sodium cuprate(III) (NaCuO₂) (space group C2/m) (element: O, hole: whole) was studied in r²SCAN, where its E(first peak) − E(first inflection) equals 0.5 eV. Within r²SCAN, Gd₃AlO (space group Pm3̄m) is found to have an E(first peak) − E(first inflection) of 0.6 eV. Within r²SCAN, Si2ON2 (space group Cmc21) is found to have an E(first peak) − E(first inflection) of 0.8 eV. Within r²SCAN, (XeF₂)(N₂O₄) (space group P1̄) is found to have an E(first peak) − E(first inflection) of 0.5 eV. Within r²SCAN, NaCu(SO4)F (space group C2/c) is found to have an E(first peak) − E(first inflection) of 2.0 eV. Within r²SCAN, Rb₂N₂Cl (space group C2/m) is found to have an E(first peak) − E(first inflection) of 0.5 eV. Within r²SCAN, KCu2H3P2O8F2 (space group C2/m) is found to have an E(first peak) − E(first inflection) of 1.0 eV. Within r²SCAN, orthorhombic gadolinium orthoaluminate is found to have an E(first peak) − E(first inflection) of 3.0 eV.